First-principles data

ZnSn3Sb4 in R3m
functional: r²SCAN+rVV10
imaginary part of the dielectric constant due to interband transitions at 0.5 eV: 3.1
imaginary part of the dielectric constant due to interband transitions at 0.75 eV: 3.7
imaginary part of the dielectric constant due to interband transitions at 1 eV: 7.2
imaginary part of the dielectric constant due to interband transitions at 1.25 eV: 12
imaginary part of the dielectric constant due to interband transitions at 1.5 eV: 12
imaginary part of the dielectric constant due to interband transitions at 2 eV: 8.8

Sc4Rh2AuIn in R-3m
functional: DFT-r2SCAN
imaginary part of the dielectric constant due to interband transitions at 3 eV: 11
imaginary part of the dielectric constant due to interband transitions at 5 eV: 9.8

ThAs2 in P4/nmm
functional: DFT-r2SCAN
imaginary part of the dielectric constant due to interband transitions at 0.5 eV: 26
imaginary part of the dielectric constant due to interband transitions at 0.75 eV: 29
imaginary part of the dielectric constant due to interband transitions at 1 eV: 21
imaginary part of the dielectric constant due to interband transitions at 1.25 eV: 14
imaginary part of the dielectric constant due to interband transitions at 1.5 eV: 8.8
imaginary part of the dielectric constant due to interband transitions at 2 eV: 6.5

Li2CuAs in P63/mmc
functional: DFT-r2SCAN
imaginary part of the dielectric constant due to interband transitions at 0.5 eV: 0.66
imaginary part of the dielectric constant due to interband transitions at 0.75 eV: 0.13
imaginary part of the dielectric constant due to interband transitions at 1 eV: 0.18
imaginary part of the dielectric constant due to interband transitions at 1.25 eV: 0.57
imaginary part of the dielectric constant due to interband transitions at 1.5 eV: 1.3
imaginary part of the dielectric constant due to interband transitions at 2 eV: 5.0